1. NbPd8, (100) film, about 8 Å thick ({110} on the underlying cubic axes), with Ni for the outermost Pd: DFT-PBEsol average nearest-neighbor distance 2.511 Å, thickness between the outermost atoms 6.346 Å, d_NN between a substituted site and the rest of the film 2.453 Å
2. AuIn (P6_3/mmc), (10-10) facet, 14.9 Å slab: DFT-r2SCAN average nearest-neighbor distance 2.796 Å, z_max − z_min of the slab's atomic positions 13.04 Å, shortest nearest-neighbor distance 2.767 Å
3. Fe5Ir4 (I4/mmm), (100) facet, 7.8 Å slab: DFT-r2SCAN average nearest-neighbor distance 2.583 Å, z_max − z_min of the slab's atomic positions 6.516 Å, shortest nearest-neighbor distance 2.577 Å
4. TiCoAl (Cmcm), (110) facet, 10.9 Å slab: DFT-r2SCAN average nearest-neighbor distance 2.406 Å, z_max − z_min of the slab's atomic positions 9.982 Å, shortest nearest-neighbor distance 2.332 Å